First-principles data

Within binary-encounter-Bethe (BEB) theory on G0W0 levels//ωB97X-D3(BJ), gaseous cyclopentanone (remark: not checked against measurements) is found to have a total EI cross section (70 eV) of 14.0 Å², a total EI cross section (100 eV) of 13.8 Å², a total EI cross section (200 eV) of 11.2 Å², a total EI cross section (500 eV) of 6.63 Å² and a total EI cross section (1000 eV) of 4.04 Å².
gaseous SnMe2(OMe)2 (name: dimethoxodimethyltin) was studied in binary-encounter-Bethe (BEB) theory on G0W0 levels//ωB97X-D3(BJ) (remark: not checked against measurements), where its total EI cross section (70 eV) equals 20.0 Å², its total EI cross section (100 eV) equals 19.6 Å², its total EI cross section (200 eV) equals 15.6 Å², its total EI cross section (500 eV) equals 9.18 Å² and its total EI cross section (1000 eV) equals 5.57 Å².
gaseous GeHBr (name: bromogermylene) was studied in binary-encounter-Bethe (BEB) theory on G0W0 levels//ωB97X-D3(BJ) (remark: not checked against measurements), where its total EI cross section (70 eV) equals 8.76 Å², its total EI cross section (100 eV) equals 7.99 Å², its total EI cross section (200 eV) equals 5.78 Å², its total EI cross section (500 eV) equals 3.15 Å² and its total EI cross section (1000 eV) equals 1.85 Å².
gaseous SnCp(OH) (name: (cyclopentadienyl)(hydroxo)tin) was studied in binary-encounter-Bethe (BEB) theory on G0W0 levels//ωB97X-D3(BJ) (remark: not checked against measurements), where its total EI cross section (70 eV) equals 18.7 Å², its total EI cross section (100 eV) equals 17.9 Å², its total EI cross section (200 eV) equals 14.0 Å², its total EI cross section (500 eV) equals 8.11 Å² and its total EI cross section (1000 eV) equals 4.89 Å².
gaseous AsMe2(NEtMe) (name: (ethylmethylamino)dimethylarsine) was studied in binary-encounter-Bethe (BEB) theory on G0W0 levels//ωB97X-D3(BJ) (remark: not checked against measurements), where its total EI cross section (70 eV) equals 22.4 Å², its total EI cross section (100 eV) equals 21.5 Å², its total EI cross section (200 eV) equals 16.7 Å², its total EI cross section (500 eV) equals 9.61 Å² and its total EI cross section (1000 eV) equals 5.78 Å².
Within binary-encounter-Bethe (BEB) theory on G0W0 levels//ωB97X-D3(BJ), gaseous GaMe3(thf) (name: trimethyl(tetrahydrofuran)gallium) (remark: not checked against measurements) is found to have a total EI cross section (70 eV) of 25.9 Å², a total EI cross section (100 eV) of 25.3 Å², a total EI cross section (200 eV) of 20.3 Å², a total EI cross section (500 eV) of 12.2 Å² and a total EI cross section (1000 eV) of 7.48 Å².
Within binary-encounter-Bethe (BEB) theory on G0W0 levels//ωB97X-D3(BJ), gaseous TeHBr (name: bromohydridotellurium) (remark: not checked against measurements) is found to have a total EI cross section (70 eV) of 10.2 Å², a total EI cross section (100 eV) of 9.30 Å², a total EI cross section (200 eV) of 6.72 Å², a total EI cross section (500 eV) of 3.66 Å² and a total EI cross section (1000 eV) of 2.15 Å².
Within binary-encounter-Bethe (BEB) theory on G0W0 levels//ωB97X-D3(BJ), gaseous MgCl(NMe2) (name: chloro(dimethylamido)magnesium) (remark: not checked against measurements) is found to have a total EI cross section (70 eV) of 15.0 Å², a total EI cross section (100 eV) of 14.3 Å², a total EI cross section (200 eV) of 11.0 Å², a total EI cross section (500 eV) of 6.32 Å² and a total EI cross section (1000 eV) of 3.79 Å².